Calculated properties

According to Buckingham (force field), TiO2 (P3221) has a G$_{VRH}$ of 10.13 GPa, a Young's modulus (Voigt–Reuss–Hill average) of 29.08 GPa, a Voigt-Reuss-Hill Poisson ratio ν$_{VRH}$ of 0.436, a longitudinal acoustic velocity (polycrystalline average) of 6.564 km/s, a v$_t$ (polycrystal) of 2.215 km/s and a Θ$_D$ (elastic) of 270.1 K. When TiO2 (rutile, P42/mnm) is measured, the Young's modulus is 283 GPa (ceramic), the Poisson's ratio is 0.27 (isotropic average), the longitudinal speed of sound is 9.21 km/s and the transverse speed of sound is 5.04 km/s. When TiO2 (tetragonal) is measured, the shear modulus is 113 GPa (293 K, polycrystal average from single-crystal data) and the Debye temperature is 760 K (single crystal).
At the DFT-PBEsol level, PbV$_2$O$_6$ (Pnma) (+1.2% shear, axes [001] and [010]) shows an average nearest-neighbor distance of 1.805 Å, a shortest O–X distance (X in the first shell) of 1.615 Å and a longest O bond length in the first coordination shell of 2.042 Å.
According to SCAN, W2S3Se (P3m1) (remark: doubtful: it includes the strain energy of another functional's geometry) has a ΔE$_f$ of -0.76 eV per atom.
According to r2SCAN+SOC, Zr3Mo2AlN6 (P3m1) has a mean density of states in a window of roughly ±0.4 eV centred on E$_F$ of 0.341 states/eV per atom.